orthorhombic FeKRb2F5 (#69)
functional: r2SCAN+U
formation energy: -2.83 eV atom⁻¹

BaBeI4 (P4/nbm)
functional: r2SCAN+rVV10
formation energy: -1.31 eV atom⁻¹

CsTiF5 (Fmm2)
functional: DFT-PBE
formation energy: -3.30 eV atom⁻¹

monoclinic PdMn2O4 (#14)
functional: r2SCAN+rVV10
formation energy: -1.62 eV atom⁻¹